Computed values

According to HSE06+D3(BJ), C₁₂H₁₈Cd₂Cl₄N₆S₂ in P1̄ has a theoretical lowest direct bandgap of 4.334 eV, a polycrystalline shear modulus in the Voigt-Reuss-Hill approximation of 4.85 GPa, a Young's modulus (Voigt–Reuss–Hill average) of 12.95 GPa and a Voigt-Reuss-Hill Poisson ratio ν_VRH of 0.334. According to r2SCAN, CuAgGa₂Se₄ in Aem2 has a V/N of 23.5 Å³ per atom.